DFT results

free-standing (010) slab of polar orthorhombic (Pca21) Hf0.5Zr0.5O2 with 6 cation layers, [001] polar axis, Hf and Zr on alternating atomic planes, H2O adsorbed on both surfaces at 1 per 27 Å² each by one-shot HSE06 on r2SCAN+rVV10 orbitals and geometries (remark: this method missed its lab check; sensitive to the arrangement of H; the k-mesh can miss a band edge) → IP (bulk VBM, average of both sides) 7.62 eV
antipolar Pbca HfO2 (100) slab in vacuum (6 cation layers), both surfaces with 1 × (2 F in place of one O) per 26 Å² cell each, indexed to a 10.0 Å × 5.2 Å × 5.0 Å cell by HSE06 on r2SCAN+rVV10 geometries (remark: not checked against measurements; the k-mesh can miss a band edge) → ionisation energy (mean of both faces) 9.88 eV, electron affinity χ (two-surface average) 3.89 eV, calculated band gap (counting any surface states) 5.99 eV
unsupported 16-cation-layer ZrO2 (-101) slab cleaved from the monoclinic P21/c phase, bare surfaces by r2SCAN+rVV10 (remark: the same calculation in HSE06 missed its lab check; the k-mesh can miss a band edge) → IP (bulk VBM, average of both sides) 6.55 eV
a free-standing (001) film of 10 cation layers cut from rutile (P42/mnm) TiO2, in-plane lattice relaxed, with areas as cut, bare by one-shot HSE06 on r2SCAN+rVV10 orbitals and geometries (remark: this method missed its lab check; the k-mesh can miss a band edge) → IP (bulk VBM, average of both sides) 6.66 eV